DFT results

- Ba4MgIn3 (P4/mmm): r2SCAN magnetisation 0.014 T, spin polarisation at Fermi level -24 %